Calculated properties

Ga solute in pentatitanium trisilicide (Ti<sub>5</sub>Si<sub>3</sub>) [P6<sub>3</sub>/mcm] (rich limits from the elemental reference phases or the onset of spontaneous vacancy formation, neglecting secondary compound phases) was studied in RPBE on r2SCAN geometries (remark: the same calculation in r2SCAN missed its lab check; this route is in doubt), where its activation energy for Ti-vacancy-mediated diffusion at equilibrium under Ti-rich conditions, referenced to the most stable site equals 7.50 eV and its activation energy for Ti-vacancy-mediated diffusion at equilibrium under Si-rich conditions, referenced to the most stable site equals 3.48 eV.
Ta solute in titanium monosilicide (TiSi) [Pnma] (rich limits from the elemental reference phases or the onset of spontaneous vacancy formation, neglecting secondary compound phases) was studied in PBEsol on r2SCAN geometries (remark: the same calculation in r2SCAN missed its lab check), where its activation energy for Ti-vacancy-mediated diffusion at equilibrium under Ti-rich conditions, referenced to the most stable site equals 7.34 eV and its activation energy for Ti-vacancy-mediated diffusion at equilibrium under Si-rich conditions, referenced to the most stable site equals 5.63 eV.
Within RPBE on r2SCAN geometries, Os solute in titanium disilicide (TiSi<sub>2</sub>) [Fddd] (rich limits from the elemental reference phases or the onset of spontaneous vacancy formation, neglecting secondary compound phases) (remark: the same calculation in r2SCAN missed its lab check) is found to have an activation energy for Ti-vacancy-mediated diffusion at equilibrium under Ti-rich conditions, referenced to the most stable site of 7.64 eV and an activation energy for Ti-vacancy-mediated diffusion at equilibrium under Si-rich conditions, referenced to the most stable site of 6.04 eV.